1. AlGa₂B₃N₆ (R3, #146), at p = 3 GPa: HSE06@PBE calculated band gap 2.94 eV
2. SnCaO₃ (Pm-3m, #221), lattice fixed to that of CaTiO₃: r2SCAN calculated band gap 4.46 eV; vs lab value: unstrained SnCaO3 (orthorhombic perovskite): band gap = 4.4 eV
3. Sn₄Co₂NiPd (P-3m1, #164): PBE calculated band gap 0.00 eV
4. PdZnO₂ (Pmna, #53), (010) biaxial strain, ε = +2%: HSE06@PBE calculated band gap 2.65 eV